Simulation summary

With r²SCAN, we obtain for V_O⁰ (site 2 of 2) in NiCr₂TiO₆ [R3] (40-atom cell, from the pure elements) (remark: doubtful: the run may have ended in a false, metastable or unconverged electronic or spin state) an energy of formation of 5.54 eV.